Calculated properties

According to r2SCAN, an O atom (bonded to 1 In, 1 Ga and 1 Zn; 2.56 Å from the defect) at an O vacancy holding one H (charge +1; as H on metal; the missing O was bonded to 1 Ga and 2 Zn; nearest metals Ga at 1.5 Å, Zn at 2.0 Å, Zn at 2.6 Å, Ga at 2.9 Å and Ga at 2.9 Å) in a-InGaZnO<sub>4</sub> obtained at a quenching rate of 3 K ps⁻¹ (remark: not checked against measurements; a learned potential made the glass; includes a lasting rearrangement of the glass; without the cell's charged background, about 0.2 eV higher per unit of positive charge; with the core hole its sign may differ) has an O 1s BE shift (initial state only) vs. mean O BE of the defect-free film of -0.20 eV and an initial-state contribution to the O 1s binding energy shift, referenced to the same atom with no defect present of 0.02 eV.
At the ωB97M-V/SMD//B3LYP-D4 level, the aqueous cleavage of the Si-N bond of Si(OH)2-NH in the ring Si(OH)2NH(SiH2NH)3 (a cluster model of silicon nitride) by OH⁻ (3 further explicit waters, etchant at 1 mol/L, associative path) (remark: this method missed its lab check; in ωB97M-V/SMD it lies below a neighboring minimum, so is no barrier from that side) shows a free energy of the hydrogen-transfer transition state TS2 with respect to the isolated reactants at 25 °C of 51.6 kJ/mol and a G(TS3) − G(separated reactants) at 25 °C for Si–N bond breaking with 2 H transfers of 55.1 kJ/mol.
According to r2SCAN+rVV10, butanethiol adsorbed on amorphous Si3N4 with 4.3 NH2 and 4.3 NH per nm² (1.16 nm² cell) (remark: not checked against measurements; one patch of a glass that a learned potential made; the slab has a lower form) has an E<sub>ads</sub> of the molecule (negative = bound) of -0.77 eV.
At the B2GP-PLYP-D3(BJ)//ωB97X-D3(BJ) level, dissociative electron ionisation of an isolated VOCl<sub>3</sub> molecule giving neutral VOCl<sub>2</sub>, Cl⁺ and 2 outgoing electrons (remark: not checked against measurements) shows a thermodynamic energy threshold E<sub>thr</sub> at 0 K of 16.70 eV.
At the r2SCAN level, the fcc Ir(111)/CsCl-type RhAl(110) interface (bottom → top, 15:8 surface cells, ε<sub>max</sub> = 1.6%, close-packed rows ∥) (remark: this method missed its lab check; an idealized interface) shows a work of adhesion between the lower Ir and the upper RhAl of 4.04 J m⁻².
According to ωB97X-D3(BJ), gaseous AlH2(OEt)⁻ (doublet, anion of: ethoxodihydridoaluminium) has a Hirshfeld atomic charge of Al of -0.07 e, a Hirshfeld charge per terminal H on the central Al atom of -0.24 e, a Hirshfeld partial charge of the ethoxo group of -0.45 e, a Hirshfeld spin density on Al of 0.81, a Hirshfeld ρ<sub>s</sub> per terminal H at the central Al of 0.05 and an OEt Hirshfeld spin population of 0.08.
According to transition-state theory on optB88-vdW//r2SCAN+rVV10 (no better than guessing on published processes), the initial uptake of HfCl4 after the inhibitor bis(dimethylamino)dimethylsilane (100 Pa; a full layer wherever it stays) on clean Cu(111) vs. amorphous Al<sub>2</sub>O<sub>3</sub> with 7.2 OH/nm² (p<sub>precursor</sub> = 10 Pa) (remark: r2SCAN+rVV10 missed its lab check on sticking probabilities; first steps on ideal surfaces, not a film's selectivity; one patch of a glass that a learned potential made; the limits are for a further step that takes 1 s or no time; the slab has a lower form; this approach missed its lab check on selectivity) has a lower limit of log_10[R<sub>uptake</sub>(Cu(111))/R<sub>uptake</sub>(Al<sub>2</sub>O<sub>3</sub>)] at 150 °C of -6.5 and an upper bound on log10 of the uptake-rate ratio, Cu(111) to Al<sub>2</sub>O<sub>3</sub>, at 150 °C of 1.6.
According to ωB97X-D3(BJ), the reactant complex of the gas-phase protolysis NbCl5 + H2O2 → Nb(OOH)Cl4 + HCl (singlet) has a S<sub>rel</sub> (298 K, 1 bar, separated reactants as zero) of -151.0 J/(mol K) and a total Hirshfeld charge of the reactant 1 fragment of -0.12 e.
At the PBE0-D3(BJ) on r2SCAN+rVV10 geometries level, the reaction Si-Si + NH3 → Si-NH2 + H-Si of one molecule with one Si-Si bond in a-SiOₓ (x = 1.5, Si<sub>44</sub>O<sub>66</sub> model) (single reaction site chosen for low E<sub>TS</sub>, 2.42 Å bond, first shell of attacked Si: 2 O and 2 Si, of leaving Si: 2 O and 2 Si, θ at the leaving atom = 101°, 105° and 125° relative to the bond) (remark: barely checked against measurements; the glass is a bond-switching model; probably about 0.2 eV too low, to judge by coupled cluster on molecules; the search may have missed a lower form) shows an E<sub>TS</sub> (vs. free gas + empty glass) of 1.87 eV.
At the one-shot HSE06 on r2SCAN+rVV10 orbitals and geometries level, a free-standing (101) slab of tetragonal (P42/nmc) HfO<sub>2</sub> with 5 cation layers (orientation referred to a 3.6 Å × 3.6 Å × 5.2 Å cell, in-plane strain ε<sub>xx</sub> = ε<sub>yy</sub> = -3%, uncovered faces) (remark: not checked against measurements; the k-mesh can miss a band edge) shows an electron affinity measured from the bulk E<sub>C</sub> to the mean of the two surface vacuum levels of 1.98 eV.
At the transition-state theory on rev-vdW-DF2//r2SCAN+rVV10 level, the reaction [C4H12NSi]H* + HfCl4 → [C4H12NSi]HfCl3* + HCl at a full inhibitor layer of bis(dimethylamino)dimethylsilane (bound by SiMe2(NMe2)2 + 2 H* → SiC4H13N* + C2H7N; 2.0 per nm²) on OH-terminated a-WO<sub>3</sub> (4.1 OH/nm²) as a model for tungsten native oxide (1.46 nm² supercell, gas pressure 10 Pa) (remark: not checked against measurements; from a constrained structure, not a true saddle; one patch of a glass that a learned potential made; other bonds change too; the products lie above the transition state; the reference layer relaxed to a lower form; with estimated vibrations) shows a k<sub>B</sub> T² d ln k/dT for the reaction from the adsorbed state at 250 °C of 0.93 eV, a log10 k<sub>fwd</sub> (k<sub>fwd</sub> in s⁻¹, adsorbed reactant) at 250 °C of 4.1 and a log10 of the reaction probability per impingement at T = 250 °C of -5.4.
According to PBEsol on HSE06 geometries, Zn at the Si position (Zn<sub>Si</sub>) in sinoite (Si<sub>2</sub>N<sub>2</sub>O) (charge +1, spin 3/2, about C1 symmetry, nucleus: Zn with 1 O at 1.81 Å and 3 N at 1.92 to 1.97 Å, part of the defect, 1.97 Å from the atom with the most spin) (remark: not fully relaxed) has an eQV_zz/h (⁶⁷Zn) of -16.4 MHz and a local spin population from Voronoi analysis of 0.103 electrons.